formula; symmetry; case; functional; remark; result
monoclinic ZrO2; P21/c; N_i defect, net spin 1 μB at charge -2 and 0 μB at charge -3; HSE06; "one charge is never the lowest (negative U); such energies were too low in their lab check"; "vertical emission energy if radiative (electron capture at charge -2) 0.66 eV; vertical photoionization energy (electron release from charge -3) 4.14 eV"
the gas-phase protolysis WBr5 + HN(CH3)2 → W(N(CH3)2)Br4 + HBr; -; -; ωB97M-V//ωB97X-D3(BJ); "this method missed its lab check on transition metals' reaction enthalpies; strong spin-orbit coupling is left out"; "reaction enthalpy at 298 K -39.7 kJ/mol; Gibbs energy of reaction at 100 °C and 1 bar -33.7 kJ/mol; Gibbs energy of reaction at 200 °C and 1 bar -31.8 kJ/mol; Gibbs energy of reaction at 300 °C and 1 bar -30.2 kJ/mol; Gibbs energy of reaction at 400 °C and 1 bar -28.6 kJ/mol"
F in place of O at the 180° domain wall on (100) in tetragonal BaTiO3; -; with a and b clamped to SrTiO3, charge +1, defect at (0.5, 0.5, 0) of the non-polar parent's cell, one defect per 65 Å² of wall; LDA on r2SCAN+rVV10 geometries; "not checked against measurements; the defect partly reverses its neighbours; uncorrected for its images' field, which can attract the wall"; "binding energy to the wall (positive if they attract) 0.034 eV; size of its energy difference between the two domains 0.000 eV"
an O vacancy with added H near the interface of amorphous HfO2 on amorphous SiO2; -; 0.8 Å into the amorphous SiO2 from interface 1; HSE06; "one site in one model; a nearby site is lower; a lower state of another sort isn't counted; the passivant doesn't stay bonded at the defect; not checked against measurements"; binding energy (positive if bound) relative to interstitial H 4.0 Å into the amorphous SiO2 (Fermi level at the VBM of amorphous HfO2) 0.44 eV
Si(100)-(2×1), with one NH2 and one H on each dimer, and every NH2 on the same side of the row; -; reaction N-H* + ZrCp(NMe2)3 → N-Zr(C5H5)(NMe2)2* + HNMe2 (first ligand exchange), 1.18 nm² cell; HSE06-D3(BJ)//r2SCAN+rVV10; its k-points omit Γ, so the gap may be too wide; "calculated gap of the thin slab with its surface states (before the step) 1.96 eV; highest occupied level of the slab (before the step, relative to vacuum) -4.82 eV; lowest unoccupied level of the slab (before the step, relative to vacuum) -2.85 eV; calculated gap of the thin slab with its surface states (at the transition state) 1.99 eV; calculated gap of the thin slab with its surface states (after the step, with any gaseous product gone) 1.97 eV; highest occupied level of the slab (after the step, with any gaseous product gone, relative to vacuum) -4.41 eV"
ZnO; P63mc; Sn on Zn's site at the threading edge (a-type) dislocation, Burgers vector 1/3⟨11-20⟩, line along [0001], glide plane (1-100), core structure: 8 ring, one defect per 10.4 Å of line; r²SCAN; this method missed its lab check in Si; binding energy to the dislocation (positive if they attract, charge +2) 1.10 eV
ZnTe (F-43m) with Br on 3.12% of the Te sites (5.6×10²⁰ cm⁻³); -; periodic array of neutral dopants, at the undoped r2SCAN+rVV10 lattice, no spin-orbit coupling; r²SCAN; "the same calculation in HSE06 missed its lab check; the Fermi level is uncertain; the sampled k-points may miss some valleys"; "Fermi level above the valence band edge 2.438 eV; rise of the absorption edge 0.632 eV"
InAs; -; Al_i defect, charge +3, no free-carrier scattering, 1e20 defects/cm³, 300 K, relaxation-time approximation; PBEsol (partly with r2SCAN force constants) + T-matrix and Boltzmann transport; "the same calculation in r2SCAN missed its lab check on dopants that give free carriers; the defect's scattering is probably a little low; the host's gap nearly or wholly closes in this functional"; "phonon frequency (below which 50% of the heat is carried) 0.77 THz; phonon mean free path (below which 50% of the heat is carried) 480 nm"
fluorinated MgO(111), with 13.1 bridging F per nm², after adsorbing 4.4 HF per nm²; -; reaction HF(g) → HF(surface, split or whole), 0.92 nm² cell; r2SCAN+rVV10; "not checked against measurements; a rebuilt layer, which a real surface needn't reach"; "mean reaction energy (from zero up to this coverage) -1.03 eV; mean reaction energy (from 2.2 per nm² up to this coverage) -1.77 eV"
Mo(110) with no preadsorbed species; -; band of the Mo-F stretch of F bonded to Mo and W (one mode per cell) at the reacting site before the step WF4* → WF3* + F* (earlier: WF6 dissociates at its bond to F, then the fragment gives F to the face), 1.1 nm² cell; r2SCAN+rVV10; -; "mean length of the stretching bonds 2.156 Å; Cartesian force constant between the bond's two atoms (along the bond) 5.5 eV/Å²"
step (CH3)2NNH2* → CH3N(CH2)NH2* + H* on hfac-precovered Rh(111) (1.3 hfac/nm²); -; 1.57 nm² cell, hfac: hexafluoroacetylacetonate; RPBE//rev-vdW-DF2; the clean surface's cell may differ in width; energy of the transition state less that on the clean surface, both relative to the gas -0.33 eV
a-SiO2 with 2.1 OSiMe3/nm² and 2.1 OH/nm²; -; "surface Si atom (bonded to O and 2 C, and to O of the adsorbate; 1.8 Å below the adsorbate-free surface's top heavy atom) beside reacted MeCHO (turned into C3H7O (with CH3 from the slab, on Si)), coverage 0.69 per nm²"; r2SCAN on r2SCAN+rVV10 geometries; "one small patch, and a learned potential made the glass; the surface is metastable, as it has a lower form; other products may be lower"; "Bader charge of Si (ground state) 3.01 e; Bader charge of Si (with the core hole, counting its charge) 2.60 e"
cubic Y2O3; Ia-3; Al on Y's site next to a vacancy of O, charge -1, spin 1/2, on the Y site with 6 O at a mean 2.28 Å, about C1 symmetry, nucleus: O with 4 Y at 2.25 to 2.31 Å, 4.16 Å from the atom with the most spin; PBEsol on HSE06 geometries; -; "isotropic ¹⁷O hyperfine coupling a -5.61 MHz; axial ¹⁷O hyperfine coupling b (A∥ = a + 2b) -1.40 MHz; quadrupole coupling eQVzz/h of ¹⁷O -0.76 MHz; net spin on the atom (in its Voronoi cell) 0.024 electrons"
4H-SiC; P63mc; F on C's site next to Ge on Si's site, 4H polytype, charge 0, spin 1/2, on the hexagonal site of Si and the quasi-cubic site of C, about C1 symmetry, nucleus: Si with 3 C at 1.83 to 1.85 Å and 1 Si at 2.65 Å, with the most spin; DD-PBE0 on HSE06 geometries; -; net spin on the atom (in its Voronoi cell) 0.354 electrons
α-AlF3(01-12) with a single AlF3 ad-unit; -; reaction Al* + 3 F* + 2 NH3(g) → AlF(NH2)2(g) + 2 HF(g) at the added Al atom (originally bonded to 5 F), 1.92 nm² cell; HSE06-D3(BJ)//r2SCAN+rVV10; r2SCAN+rVV10 missed its lab check on which materials etch; overall reaction energy per atom removed 4.95 eV
a single Nb adatom on Au(111); -; -; RPBE; "the same calculation in r2SCAN+rVV10 missed its lab check on barriers; the adatom is metastable, as it's lower once it enters or rearranges the surface"; "hopping diffusion barrier in the easiest direction 0.024 eV; barrier for exchange with a surface atom 0.090 eV"
C; Fd-3m; nitrogen impurity on a carbon site at a pure-edge Lomer dislocation, Burgers vector 1/2⟨110⟩, line along ⟨110⟩, glide plane (001), core structure: 5/7 ring, one defect per 10.1 Å of line; HSE06 on r2SCAN geometries; "not checked against measurements; the crystal between the cell's cores is strongly sheared"; "most stable charge state (at the core, Fermi level at mid-gap) 0.00 e; most stable charge state (in the bulk, Fermi level at mid-gap) 1 e; transition level above the bulk valence band (+1/0, at the core) 1.68 eV; transition level above the bulk valence band (0/-1, at the core) 3.45 eV; transition level above the bulk valence band (+1/0, in the bulk) 3.43 eV; transition level above the bulk valence band (0/-1, in the bulk) 4.57 eV"
Al(CH3)3* + WBr5* → Al(CH3)3Br* + WBr4* on W(110); -; -; optB88-vdW//rev-vdW-DF2; "this method puts whole depositions too far uphill; a bond is so stretched that an adsorbate may be little more than its pieces"; reaction energy (each species adsorbed separately) -1.16 eV
one Ne atom on free-standing graphene with a divacancy whose 4 rim atoms are replaced by N; -; -; r2SCAN+rVV10; -; zero-point correction to the energy relative to the free gas (at the transition state for passing through) 0.057 eV
CH3NH2(ads) → CH2NH2(ads) + H(ads) on Al/Cu-terminated η2-CuAl(001) in the b < c < a axis setting; -; -; RPBE//rev-vdW-DF2; not checked against measurements; reaction energy (each species adsorbed separately) 0.04 eV
sigma-5 (310)[001] symmetric tilt grain boundary in fcc Al with Zn impurity; -; one solute atom per 1.01 nm²; PBEsol; the same calculation in r2SCAN missed its lab check; segregation energy from a substitutional site in bulk Al (negative if bound) (most stable site) -0.15 eV
cyclo-CH2CH2CH2CH2CH2 adsorption structure on Pt(111); -; -; RPBE//rev-vdW-DF2; the same calculation in rev-vdW-DF2 missed its lab check; "adsorption energy (negative if bound) 0.32 eV; formation energy (against CH4(g) and H2(g)) 4.43 eV"
Ru(0001) with no preadsorbed species; -; band of the twist of NH2 bonded to two Ru (2 modes per cell) at the reacting site after the step N2H4 → NH2* + NH2* (N2H4 dissociates at its N-N bond), 1.0 nm² cell; rev-vdW-DF2; "such values missed their lab check in r2SCAN+rVV10; the product may have lower forms"; harmonic wavenumber (intensity-weighted mean) 612 cm-1
GaP; -; (H_i–O_P) defect complex, charge 0, atom: P with 4 Ga at 2.33 to 2.35 Å, 3.1 Å from the defect; PBEsol ΔSCF on r2SCAN geometries; "such values missed their lab check, which had only other elements; one k-point can split like atoms by about 0.3 eV"; core-level P 2p binding-energy shift (relative to the perfect crystal) -0.12 eV